Calculated properties

formula & space group & theory & volume [Å³ per atom] \\
\hline
Ti3MoRh2 & No. 164 & PBEsol & 15 \\